r2SCAN meta-GGA run on hexagonal HfZr3 (space group #191) finished: mass density = 8.24 g/cm^3, energy above the convex hull of competing phases = 1 meV per atom, atomization energy per atom = 5.88 eV/atom, density of states at the Fermi level = 0.71 per eV per atom
r2SCAN meta-GGA run on orthorhombic SrCa3Pt (space group #65) finished: mass density = 3.79 g/cm^3, energy above the convex hull of competing phases = 33 meV per atom, atomization energy per atom = 3.23 eV/atom, density of states at the Fermi level = 0.68 per eV per atom
r2SCAN meta-GGA run on trigonal Sc2V4O9 (space group #165) finished: mass density = 4.58 g/cm^3, energy above the convex hull of competing phases = 42 meV per atom, atomization energy per atom = 6.50 eV/atom
r2SCAN meta-GGA run on orthorhombic Ba2Ta2O7 (space group #63) finished: mass density = 7.64 g/cm^3, energy above the convex hull of competing phases = 14 meV per atom, atomization energy per atom = 6.89 eV/atom
r2SCAN+rVV10 run on Ba11Bi10 (space group Immm) finished: mass density = 6.92 g/cm^3, energy above the convex hull of competing phases = -3 meV per atom, atomization energy per atom = 3.52 eV/atom, density of states at the Fermi level = 0.11 per eV per atom
r2SCAN meta-GGA run on tetragonal Pd5HgP (space group #123) finished: mass density = 11.57 g/cm^3, energy above the convex hull of competing phases = -32 meV per atom, atomization energy per atom = 3.89 eV/atom, density of states at the Fermi level = 0.35 per eV per atom
r2SCAN+U run on Sr2CoTeO6 (space group P21/c) finished: mass density = 6.02 g/cm^3, energy above the convex hull of competing phases = -42 meV per atom
r2SCAN meta-GGA run on orthorhombic ScCoSn (space group #62) finished: mass density = 6.65 g/cm^3, energy above the convex hull of competing phases = 22 meV per atom, atomization energy per atom = 4.46 eV/atom, density of states at the Fermi level = 0.32 per eV per atom